Formula	System	Theory	Remark	lg(uptake rate on O-covered Mo / uptake rate on HfO₂) at 250 °C	lg(uptake rate on O-covered Mo / uptake rate on HfO₂) at 400 °C	lg(uptake rate on O-covered Mo / uptake rate on HfO₂) at 550 °C
half-monolayer threefold-hollow O on Mo(110) in a 2×1 arrangement versus amorphous HfO₂ with 6.7 surface OH per nm²	initial uptake of MoO2Cl2 with no inhibitor, p_precursor = 10 Pa	transition-state theory on r2SCAN+rVV10 (no better than guessing on published processes)	this method missed its lab check on sticking probabilities; first steps on ideal surfaces, not a film's selectivity; one patch of a glass that a learned potential made; this approach missed its lab check on selectivity; uptake on O-covered Mo may be too high	0.0	0.0	-0.5